Simulation summary

[ωB97M-V//r2SCAN+rVV10] bare amorphous Al2O3, ligand transfer O* + COCl2 → O-COCl* + Cl*, which hands Cl to a top Al atom (originally bonded to 3 O), 1.11 nm² cell (remark: not checked against measurements; one patch of a glass that a learned potential made; the ligand ends on another atom): reaction energy with the separated reactants as the zero of energy = -2.27 eV